1. Sr5As3F (I4/mcm): r²SCAN+rVV10 Sr–F nearest-neighbor distance 2.43 Å, Sr–As nearest-neighbor distance 3.02 Å
2. monoclinic Cs$_3$Na$_2$NpS$_6$ (C2/m): r²SCAN+rVV10 Np–S nearest-neighbor distance 2.50 Å, Na–S nearest-neighbor distance 2.89 Å, Cs–S nearest-neighbor distance 3.37 Å
3. orthorhombic KAlBr$_4$ (Pnna): r²SCAN+rVV10 Al–Br nearest-neighbor distance 2.31 Å, K–Br nearest-neighbor distance 3.36 Å
4. tetragonal CuZn$_2$AlS$_4$ (I-42m): DFT-r2SCAN Al–S nearest-neighbor distance 2.26 Å, Cu–S nearest-neighbor distance 2.31 Å, Zn–S nearest-neighbor distance 2.33 Å
5. hexagonal Sc$_3$Pt$_2$Sn$_3$ (P-62m): DFT-r2SCAN Sc–Pt nearest-neighbor distance 2.83 Å, Pt–Sn nearest-neighbor distance 2.86 Å
6. cubic LaYInGa (F-43m): DFT-r2SCAN La–In nearest-neighbor distance 3.27 Å, Y–Ga nearest-neighbor distance 3.27 Å, Y–In nearest-neighbor distance 3.27 Å
7. FeRh2IrO8 (Cmmm): r²SCAN+U Ir–O nearest-neighbor distance 1.92 Å, Rh–O nearest-neighbor distance 1.95 Å, Fe–O nearest-neighbor distance 1.96 Å
8. hexagonal Lu$_5$Pt$_3$ (P6$_3$/mcm): DFT-r2SCAN Lu–Pt nearest-neighbor distance 2.86 Å